Calculated properties

Within optB88-vdW//rev-vdW-DF2, the reaction CH2CHCHO* + O* → CHCHCHO* + OH* on the Cu(111) surface (remark: the same calculation in rev-vdW-DF2 missed its lab check) is found to have a reaction barrier referenced to the separately adsorbed reactants of 1.06 eV.
adsorbed MoBr4 on Mo(321) was studied in RPBE//rev-vdW-DF2 (remark: the same calculation in rev-vdW-DF2 missed its lab check on binding energies), where its ΔG_ads (harmonic approximation, 200 °C, 10 Pa) equals -2.92 eV, its ΔG_ads (harmonic approximation, 300 °C, 10 Pa) equals -2.64 eV and its ΔG_ads (harmonic approximation, 400 °C, 10 Pa) equals -2.35 eV.